gas-phase reaction NiCl2 + HCOOH → Ni(HCOO)Cl + HCl by ωB97M-V//ωB97X-D3(BJ) => Eckart tunneling factor at the highest transition state (100 °C) 1, Eckart tunneling factor at the highest transition state (200 °C) 1, Eckart tunneling factor at the highest transition state (300 °C) 1, Eckart tunneling factor at the highest transition state (400 °C) 1
otherwise adsorbate-free AlN(10-10) surface, reaction C2H5* + H* → C2H6(g) (recombinative desorption) at two bonded surface atoms (Al-C2H5 and N-H), 1.23 nm² supercell by r2SCAN+rVV10 => zero-point correction to the activation barrier -0.11 eV, zero-point correction to the reaction energy (to the separated products) -0.03 eV
MgO (Fm-3m), recoiling O atom, bonded to 6 Mg, 184-atom cell at 0 K, kicked along [-0.24 -0.73 1], 37° from pointing at a bonded neighbour, on a line that passes 0.7 Å from the O atom 2.9 Å ahead, one trajectory after a recoil of 24.8 eV by r2SCAN molecular dynamics => time of the highest potential energy 52.7 fs, distance of the struck atom from its site (at the highest potential energy) 3.28 Å, closest Mg-Mg approach in the cell 2.35 Å, closest Mg-O approach in the cell 1.44 Å, closest O-O approach in the cell 1.35 Å
low-density a-InGaZnO4 (ρ = 5.53 g/cm³), O atom (bonded to 2 Ga and 1 Zn; 2.35 Å from the defect) at an O vacancy holding one H (charge -1; as H on metal; the missing O was bonded to 1 In and 2 Ga; nearest metals Ga at 1.6 Å, In at 2.1 Å, Ga at 2.5 Å, Zn at 3.4 Å and In at 3.5 Å) by LAK on r2SCAN geometries (remark: such values missed their lab check; a learned potential made the glass; metals trap two of the electrons, and in HSE06 such forms are almost never as stable as charge +1; includes a lasting rearrangement of the glass) => quadrupole coupling C_Q of ¹⁷O 4.60 MHz
fluorinated β-phase Ga2O3(010) with 11.6 F per square nanometre, ligand transfer F* + SiHCl(CH3)2 → Cl* + SiHF(CH3)2, which hands Cl to a top Ga atom (originally bonded to 3 F and 2 O), 1.37 nm² supercell by r2SCAN+rVV10 (remark: this method missed its lab check on barriers; the surface is metastable, as it has a lower form) => activation barrier (from the adsorbed state) 0.54 eV, transition-state energy (relative to the separated reactants) -0.54 eV, reverse barrier (from the adsorbed products) 0.09 eV
the gas-phase dissociation AlCl(NiPr2) → AlCl + NiPr2 by B2GP-PLYP-D3(BJ)//ωB97X-D3(BJ) (remark: not checked against measurements) => bond dissociation energy at 0 K 1.91 eV
clean molybdenum (110) surface, bis(tert-butylimido)bis(dimethylamido)molybdenum adsorbed on a full inhibitor layer of (dimethylamino)trimethylsilane (bound by SiMe3(NMe2) → SiC5H14N* + ½ H2; 2.0 per nm²), less one molecule per cell,, surface cell area 1.54 nm² by transition-state theory on optB88-vdW//r2SCAN+rVV10 (remark: not checked against measurements; with estimated vibrations) => Arrhenius activation energy of molecular desorption (250 °C) 3.09 eV, log10 of the rate constant of molecular desorption in s⁻¹ (150 °C) -13.6, log10 of the rate constant of molecular desorption in s⁻¹ (250 °C) -6.5, log10 of the rate constant of molecular desorption in s⁻¹ (350 °C) -1.7
the aqueous cleavage of the Si-O bond of Si(OSiH3)2(OH)-OSiH3 (a cluster model of SiO2) by water (helped by NH3), 3 further explicit waters, etchant at 1 mol/L, associative path by r2SCAN-D4/SMD//B3LYP-D4 (remark: this method missed its lab check; the change with temperature is unreliable) => log10 of the Eyring rate per bond in s⁻¹ (80 °C, 1 mol/L of etchant) 3.8